Calculated properties

With SevenNet-l3i5 (machine-learned potential), we obtain for SnGeSeTe (Pm) an average volume per atom of 29.0 A^3/atom.

With PET-OMat-S (machine-learned potential), we obtain for RhIr₅Si₄ (C2/m) (+1.2% (001) biaxial strain) (remark: without LO-TO splitting) a top zone-centre optical mode of 451 cm-1.

With sX-LDA, we obtain for NbYS₄ (P2/c) (constrained to the LaNbS₄ lattice) a theoretical bandgap energy of 1.27 eV.

With DFT-r2SCAN, we obtain for ZnNiLa₂ (Fm3̄m) (constrained to the Y₂NiZn lattice) a magnetization M of 0.00 Bohr magnetons per atom.

Calculations on ScPdAu4 (C2/m) with DFT (LDA) yield an average volume per atom of 16.4 A^3/atom.

Calculations on TeSe₂ (C2/m) (ε_[001] = -1%, uniaxial) with optPBE-vdW yield a lowest optical phonon frequency at Γ (imaginary shown as negative) of -69.18 cm-1.

Calculations on SnMgSe₂ (R3̄m) with PET-OMAD-S (machine-learned potential) yield an elastic stiffness constant C44 of 38.71 GPa, a Hill-averaged Poisson ratio of 0.291, a polycrystalline P-wave velocity of 4.193 km s⁻¹, a polycrystalline shear wave velocity of 2.278 km s⁻¹ and a Debye temperature from elastic constants of 264.2 K.

Calculations on Cu₂Ta (Fmmm) with TM (remark: doubtful: the cell isn't fully relaxed) yield an average volume per atom of 13.5 A^3/atom.

With r2SCAN+SOC, we obtain for InAl₂P₂Bi (P3m1) (constrained to the InAl₂P₂Sb lattice) a D(E) averaged from about 0.2 eV below to about 0.2 eV above E_F of 0.185 states/eV per atom.

Calculations on BaSbSi (P6̄m2) (constrained to the BaGeSi lattice) with DFT-r2SCAN yield a mean distance to the closest neighbouring atom of 2.840 angstrom and an avg. NN distance at the Sb site (3 neighbors) of 2.497 angstrom.

Calculations on 2H-ScCuO2 (P63/mmc) (-3% uniaxial strain along [1-100]) with LDA+U yield a mean clamped-ion dielectric constant of 5.342 and a direction-averaged n(0) of 2.311.

Calculations on InZn₂HfLi₂ (I4/mmm) with optB86b-vdW yield a D(E) averaged from about 0.4 eV below to about 0.4 eV above E_F of 0.434 states/eV per atom.